O2 Zr1, (100)-oriented film, ~8 Å thick by HSE06@PBE => VBM depth below vacuum 8.54 eV
Ga1 In1 Se2 (R3m, #160) by DFT-LDA (remark: doubtful: the gap is so narrow that the bands may be inverted) => reciprocal of the direction-averaged inverse hole effective mass 0.094 mₑ
Al4 As6 Ga1 In1 (P3m1, #156) by DFT (PBEsol) => formation energy per atom -0.35 eV/atom
Nb1 O4 Ti1 (I-4m2, #119), (1 0 0)-oriented surface, slab thickness = 7.8 Å by revPBE => net spin moment 0.00 μ_B/atom
AlB2-type HfB2 (P6/mmm, #191), neutral Hf vacancy, 24 atoms per supercell by r2SCAN meta-GGA => avg. 1NN radial relaxation around the defect (+ outward, − inward) -0.006 Å, largest displacement of a host atom 0.019 Å
L11 NiCu, (10-10)-oriented surface, slab thickness = 5.8 Å by optB86b-vdW => electron work function 4.93 eV
vaesite (NiS2) by r2SCAN meta-GGA (remark: doubtful: it includes the strain energy of another functional's geometry) => formation energy per atom -0.33 eV/atom [experiment: formation enthalpy = -140 kJ/mol (298 K)]
Pb2 S1 Se3 Sn2 (I4/mmm, #139) by PET-OMAD-S (machine-learned potential) => formation energy per atom -0.49 eV/atom